First-principles data

When Nb$_{3}$Ti in P4/mmm, #123 is calculated with DFT (r2SCAN), the density of states within about 0.4 eV of the Fermi level is 1.505 states/eV per atom.
When a Nb substitutional on Mo (Nb$_\text{Mo}$) (site 3 of 3) in Mo$_{6}$W in I4/mmm, #139 (3.33% Nb) is calculated with DFT (r2SCAN), the density of states within about 0.4 eV of the Fermi level is 0.545 states/eV per atom.
When C$_{2}$MoTi in R-3m, #166 is calculated with hybrid DFT (HSE06), the computed band gap is 0.00 eV.
We ran DFT (r2SCAN) on the (001) surface of RhGe in Pnma (12.9 Å film) and found that its mean distance to the nearest neighbour is 2.449 Å, its distance between the film's outermost nuclei is 11.57 Å and its shortest distance between two atoms is 2.426 Å.
We ran SCAN+rVV10 on a neutral Ta-on-Hf antisite (Ta$_\text{Hf}$) (site 1 of 3) in Hf$_{5}$Ru$_{6}$Ta in Immm, #71 (24-atom cell, from the pure elements) (remark: doubtful: it includes the strain energy of another functional's geometry) and found that its formation energy is 1.37 eV.
When CsFrH$_{2}$O$_{2}$ in Cm, #8 is calculated with DFT (LDA) (remark: doubtful: it includes the strain energy of another functional's geometry), the energy of mixing from FrHO and CsHO in the Cmc21 structure is 1.106 meV/atom.
We ran DD-RSH-CAM on an Y substitutional on Sc (Y$_\text{Sc}$) in C$_{3}$Sc$_{4}$ in I-43d, #220 (1 in 32) and found that its computed widest gap near the Fermi level is 0.904 eV and its computed gap between filled and empty levels is 0.904 eV.
When a Cu$_{2}$Pd(001) slab in I4/mmm, #139 (4.5 Å film) is calculated with DFT (PBEsol) (remark: doubtful), the work function is 4.58 eV.
When a neutral Ti vacancy (13-fold site) in HfTi4N in P-1 (36-atom cell, from the pure elements) is calculated with rev-vdW-DF2 (remark: doubtful: it includes the strain energy of another functional's geometry), the formation energy is 3.07 eV.
When a neutral native Se interstitial (Se$_\text{i}$) in ordered ZnS$_{0.125}$Se$_{0.875}$ in P1, #1 (32-atom cell, from the pure elements) is calculated with DFT (PBEsol), the formation energy is 2.19 eV.
When a neutral native C interstitial (C$_\text{i}$) in C$_{4}$Nb$_{2}$SiTa in P3m1, #156 (32-atom cell, from the pure elements) is calculated with DFT (r2SCAN), the formation energy is 1.88 eV.
When the (11-20) surface of CdAlSbS in R3m (8.5 Å film) is calculated with PBEsol+D3(BJ), the electron affinity is 3.91 eV.
We ran BLYP on a neutral Sr vacancy in SrMg5 in P4/mmm (54-atom cell) and found that its density of states within about 0.4 eV of the Fermi level is 0.506 states/eV per atom.
When the VInCsCl6(11-20) surface in No. 149 (9.8 Å slab) is calculated with DFT (PBEsol) (remark: not the ground state; doubtful: the cells may differ in a second way, such as a distortion that only some of them made, so their differences needn't come from the stated change), the largest spin moment on one atom is 2.142 μB.
We ran hybrid DFT (HSE06) on a neutral vanadium vacancy defect (Va$_\text{V}$) in HfO$_{10}$V$_{2}$W in P4, #75 (28-atom cell, from the pure elements) (remark: doubtful: it includes the strain energy of another functional's geometry) and found that its formation energy is 12.72 eV.
We ran r2SCAN+D3(BJ)-ATM on the (100) surface of BaCaTe4 in P4/nbm (10.3 Å film) and found that its surface energy is 0.53 J/m².